{"formula": "MgScInSi", "sg": "Pmmm", "xc": "HSE06", "density of states within about 0.2 eV of the Fermi level [states/eV per atom]": 0.375, "mean Fermi velocity [10⁵ m/s]": 6.931, "shear modulus (Hill average) [GPa]": 34.26, "Young's modulus (Hill average) [GPa]": 88.29, "Poisson's ratio (Hill average)": 0.288, "longitudinal speed of sound in a polycrystal [km/s]": 5.056}